Computed values

Sc6O5N in C2/m, No. 12 was studied in r²SCAN, where its mean Bader effective charge QB of Sc equals 1.66 e, its mean Bader effective charge QB of O equals -1.57 e and its mean Bader effective charge QB of N equals -2.11 e.
Y2Ir5B4 in Fmmm, No. 69 was studied in r²SCAN, where its number of electrons in occupied 4d states per Y atom equals 2.0, its band center ε_4d − EF of occupied Y states equals -3.48 eV, its number of electrons in occupied 5d states per Ir atom equals 7.8, its band center ε_5d − EF of occupied Ir states equals -4.24 eV, its number of electrons in occupied 2p states per B atom equals 2.5 and its band center ε_2p − EF of occupied B states equals -5.15 eV.
Within r²SCAN, CTAS (CTAS) is found to have a me* of 3.20 m_0.
NbMoCo in Fddd, No. 70 was studied in r²SCAN, where its mean atoms-in-molecules (AIM) basin volume for Nb equals 14.6 Å³, its mean atoms-in-molecules (AIM) basin volume for Mo equals 16.3 Å³ and its mean atoms-in-molecules (AIM) basin volume for Co equals 12.9 Å³.
Within r²SCAN, gold monosulfide (AuS) in C2/c, No. 15 is found to have a Vzz(S) of 5.82 ×10²¹ V/m², an EFG asymmetry parameter η at the S site of 0.37, a size of the S NMR quadrupolar coupling CQ of 9.77 MHz and a maximum sulfur nuclear quadrupole resonance (NQR) frequency of 4.99 MHz.
ordered Sr0.5Ca0.5Ir2 in F-43m, No. 216 was studied in r²SCAN, where its bare plasma frequency ωpl equals 3.66 eV, its Fermi-surface rms average of vF equals 4.01 ×10⁵ m/s, its electrical resistivity times electron MFP equals 16.6 ×10⁻¹⁶ Ω m² and its transport spin polarization Pt equals 30 %.
Within r²SCAN, Nb3NiSi3 in C2/m is found to have a C44 of 141 GPa, a C55 of 103 GPa, a C66 of 116 GPa, a C15 of 10.8 GPa, a C25 of -2.6 GPa and a C35 of -1.5 GPa.
Within r²SCAN, Y8CSe4S3 in R-3m, No. 166 (remark: metallic, and in good metals electrons carry most of the heat) is found to have a Pugh's ductility index (B/G) of 1.56, a P-wave velocity VP of 5.59 km/s, a speed of sound (transverse waves) of 3.28 km/s, an average sound velocity of 3.64 km/s, a T_Debye of 386 K and a theoretical minimum κL of 0.86 W/mK.